Computed values

compound & symmetry & theory & K$_0$ [GPa] \\
\hline
Bi2GeS4 & R3m & r2SCAN+rVV10 & 36 \\